VHfS4 in I-4 (NM calculation) was studied in WC (remark: doubtful: it includes the strain energy of another functional's geometry), where its energy relative to the solution obtained from ferromagnetic initial spins equals 89.57 meV per V atom.
CsVSe2 in C2/c (AFM, alternating (110) planes) was studied in DFT-LDA (remark: doubtful: it includes the strain energy of another functional's geometry), where its energy relative to the solution obtained from ferromagnetic initial spins equals -0.54 meV per V atom.
Within rMS-RPBEl, TaNbV2O6 in R3 (NM calculation) (remark: doubtful: it includes the strain energy of another functional's geometry) is found to have an energy relative to the solution obtained from ferromagnetic initial spins of 783.3 meV per V atom.
Within r²SCAN, Zr2VAl3 in R-3m (spins alternating (10-11) planes) (remark: doubtful: it includes the strain energy of another functional's geometry) is found to have an energy relative to the solution obtained from ferromagnetic initial spins of -30.23 meV per V atom.
V2Nb2S5Se3 in Pm (AFM, alternating (001) planes) was studied in r²SCAN+D3(BJ) (remark: doubtful: it includes the strain energy of another functional's geometry), where its energy relative to the solution obtained from ferromagnetic initial spins equals 10.20 meV per V atom.
Within r²SCAN, HfZrVTe6 in Cm (NM calculation) (remark: doubtful: it includes the strain energy of another functional's geometry) is found to have an energy relative to the solution obtained from ferromagnetic initial spins of 520.5 meV per V atom.
VPt2SSe5 in P3m1 (AFM, alternating (0001) planes) was studied in r²SCAN+rVV10 (remark: doubtful: it includes the strain energy of another functional's geometry), where its energy relative to the solution obtained from ferromagnetic initial spins equals 0.17 meV per V atom.
Within r²SCAN, Cs2KVBr6 in Fm-3m (NM calculation) is found to have an energy relative to the solution obtained from ferromagnetic initial spins of 1355 meV per V atom.
Within SOGGA, Sc2V2O7 in C2/m (NM calculation) is found to have an energy relative to the solution obtained from ferromagnetic initial spins of 208.9 meV per V atom.
VF4 in P21/c (spins alternating (001) planes) was studied in r²SCAN (remark: doubtful: it includes the strain energy of another functional's geometry), where its energy relative to the solution obtained from ferromagnetic initial spins equals -9.19 meV per V atom.
Within LDA (VWN), 1T-vanadium ditelluride (NM calculation) (remark: doubtful: it includes the strain energy of another functional's geometry) is found to have an energy relative to the solution obtained from ferromagnetic initial spins of -21.80 meV per V atom.
Within r²SCAN, V2Pt2S6TeSe in P1 (NM calculation) (remark: doubtful: it includes the strain energy of another functional's geometry) is found to have an energy relative to the solution obtained from ferromagnetic initial spins of 286.9 meV per V atom.
PbVO3 in P21/m (NM calculation) was studied in PBEsol+SOC (remark: doubtful: it includes the strain energy of another functional's geometry), where its energy relative to the solution obtained from ferromagnetic initial spins equals 146.4 meV per V atom.
Within DFT-LDA, VPt2S2Se4 in P-3m1 (AFM, alternating (0001) planes) (remark: doubtful: it includes the strain energy of another functional's geometry) is found to have an energy relative to the solution obtained from ferromagnetic initial spins of -0.41 meV per V atom.
SnVF5 in Immm (AFM, alternating (001) planes) was studied in LDA+U (remark: doubtful: it includes the strain energy of another functional's geometry), where its energy relative to the solution obtained from ferromagnetic initial spins equals 2.29 meV per V atom.
Within r²SCAN+D3(BJ), HgVS2 in Pmc21 (AFM, alternating (100) planes) (remark: doubtful: it includes the strain energy of another functional's geometry) is found to have an energy relative to the solution obtained from ferromagnetic initial spins of -2.13 meV per V atom.
VSn2PtS8 in P-3m1 (NM calculation) was studied in vdW-DF (remark: doubtful: it includes the strain energy of another functional's geometry), where its energy relative to the solution obtained from ferromagnetic initial spins equals 254.1 meV per V atom.
Within AM05, ZrNb2VN4 in P2/m (no spin) (remark: doubtful: it includes the strain energy of another functional's geometry) is found to have an energy relative to the solution obtained from ferromagnetic initial spins of -61.80 meV per V atom.
InZnVF6 in P312 (NM calculation) was studied in DFT-LDA, where its energy relative to the solution obtained from ferromagnetic initial spins equals 850.5 meV per V atom.
Within optB88-vdW, Cs2NaVClF5 in I4mm (NM calculation) (remark: doubtful: it includes the strain energy of another functional's geometry) is found to have an energy relative to the solution obtained from ferromagnetic initial spins of 1082 meV per V atom.
Within HSE, MgVN2 in R-3m (no spin) (remark: doubtful: it includes the strain energy of another functional's geometry) is found to have an energy relative to the solution obtained from ferromagnetic initial spins of 374.8 meV per V atom.
VPt2S6 in R-3 (AFM, alternating (10-11) planes) was studied in r²SCAN (remark: doubtful: it includes the strain energy of another functional's geometry), where its energy relative to the solution obtained from ferromagnetic initial spins equals -64.26 meV per V atom.
vanadium(III) bromide (VBr3) in C2/m (AFM, alternating (100) planes) was studied in r²SCAN (remark: doubtful: it includes the strain energy of another functional's geometry), where its energy relative to the solution obtained from ferromagnetic initial spins equals -17.75 meV per V atom.
W3VS7Te in P3m1 (AFM, alternating (10-10) planes) was studied in r²SCAN+D3(BJ) (remark: doubtful: it includes the strain energy of another functional's geometry), where its energy relative to the solution obtained from ferromagnetic initial spins equals 66.89 meV per V atom.